Calculated properties

1. orthorhombic HfNiGeSi (space group Pmn2_1, orthorhombic): r²SCAN density of states within about 0.2 eV of the Fermi energy 0.294 states/eV per atom
2. orthorhombic HfZrO4 (hafnium zirconium oxide) (space group Pmmn, orthorhombic), (001)-plane biaxial strain: -0.75%: r²SCAN d_max from O to its first coordination shell 2.063 angstrom, out-of-plane strain normal to (001) 0.334 %